## monoclinic Sn$_3$Si$_8$C$_3$ in Cm, neutral silicon vacancy (site 3 of 8), 42 atoms per supercell
r²SCAN results
density of states within about 0.4 eV of the Fermi level: 0.222 states/eV per atom

## Pd2TeSe6 in P-31m, Pb substituting for Pd, 1 in 6
r²SCAN+SOC results
density of states within about 0.4 eV of the Fermi level: 0.403 states/eV per atom